With ωB97M-V//ωB97X-D3(BJ), we obtain for the gas-phase dissociation AsH2⁻ → AsH + H⁻ (remark: not checked against measurements) a dissociation energy at 0 K of 3.36 eV.
With ωB97M-V//ωB97X-D3(BJ), we obtain for removal of one neutral hydrogen atom from C₂H₃⁺ in vacuum to leave C₂H₂⁺ (parent molecule: vinyl radical) (remark: not checked against measurements) a dissociation energy at 0 K of 4.24 eV.
Calculations on the gas-phase dissociation AsH2(iPr)⁺ → AsH(iPr)⁺ (rearranged) + H with ωB97M-V//ωB97X-D3(BJ) (remark: not checked against measurements) yield a dissociation energy at 0 K of 2.16 eV.
With ωB97M-V//ωB97X-D3(BJ), we obtain for the gas-phase dissociation Mo(CO)2(NH3)⁻ → Mo(CO)2⁻ + NH3 (remark: not checked against measurements) a dissociation energy at 0 K of 0.68 eV.